{"formula": "wurtzite AlN", "sg": "P63mc", "case": "Sc on Al's site next to Zr on Al's site, charge 0, spin 1/2, about C1 symmetry, nucleus: Al with 4 N at 1.88 to 1.89 Å, 5.31 Å from the atom with the most spin", "xc": "DD-PBE0 on HSE06 geometries", "²⁷Al nuclear quadrupole coupling constant (NQCC) [MHz]": 1.63, "atomic spin population (Voronoi partitioning) [electrons]": 0.004}
{"formula": "BAs (F-43m) with 6.25% of the As atoms replaced by Si (2.3×10²¹ cm⁻³)", "case": "non-SOC calculation, ordered array of neutral impurities, host at its undoped r2SCAN lattice constants", "xc": "LAK on r²SCAN geometries", "remark": "not checked against measurements", "no. of itinerant holes per dopant atom": 1}
{"formula": "GaAl3P4", "sg": "P-43m", "case": "interstitial Zn, an ordered alloy", "xc": "DD-RSH-CAM", "remark": "a further charge may be stable; a lower state may be missing; this method missed its lab check", "highest thermodynamically stable charge state [e]": 2}
{"formula": "a-InGaZnO (In:Ga:Zn = 3:1:1)", "case": "In atom (bonded to 5 O; 3.66 Å from the defect) at an O vacancy (charge +2; the missing O was bonded to 2 In and 2 Zn; nearest metals Zn at 2.2 Å, In at 2.5 Å, Zn at 2.6 Å, In at 2.7 Å and Zn at 3.6 Å)", "xc": "LAK on r²SCAN geometries", "remark": "such values missed their lab check, which had only other elements; a learned potential made the glass", "C_Q (e²qQ/h) of ¹¹⁵In [MHz]": -213}
{"formula": "hydroxylated monoclinic HfO2(-111), with 2.3 terminal OH and 2.3 bridging OH per nm²", "case": "N atom (in C4H12N2Sn; bonded to 2 C and Sn, and to Hf of the surface) of the adsorbed product of the step O-H* + O-Sn(NMe2)3* → (O)2Sn(NMe2)2* + HNMe2 (earlier: Sn(NMe2)4 binds at O-H and loses NMe2 as HNMe2), coverage 0.76 per nm²", "xc": "HSE06 ΔSCF on r²SCAN+rVV10 geometries", "remark": "its lab check passed, but had no case like this; the product may have lower forms", "N 1s core-level binding energy (CLBE, from the surface's pre-adsorption vacuum level, aligned to one measured peak) [eV]": 403.79}
{"formula": "NbSi2", "sg": "P6222", "case": "Hf on Nb's site, rich limits set by the pure elements or spontaneous vacancies, ignoring other compounds", "xc": "PBEsol on r²SCAN geometries", "remark": "not checked against measurements", "solution energy of Hf under Nb-rich conditions, relative to bulk Hf [eV]": 0.17, "solution energy of Hf under Si-rich conditions, relative to bulk Hf [eV]": -1.81}
{"formula": "surface reaction cyclo[CCH(O)CHCHCH](ads) → cyclo[C(O)CCHCHCH](ads) + H(ads) on Cu(111)", "xc": "RPBE//rev-vdW-DF2", "remark": "not checked against measurements", "reaction energy with each species adsorbed separately [eV]": 0.10}
{"formula": "bare h-La2O3(0001)", "case": "surface O atom (bonded to 3 La, and to B of the adsorbate; 0.1 Å above the adsorbate-free surface's top heavy atom) beside reacted B2H6 (rearranged), coverage 0.83 × 10¹⁴ cm⁻²", "xc": "r²SCAN ΔSCF on r²SCAN+rVV10 geometries", "remark": "its lab check passed, but had no case like this; the substrate's O line converged slowly; other products may be lower", "O 1s core-level shift excluding final-state screening, relative to the same line of the substrate [eV]": 0.93}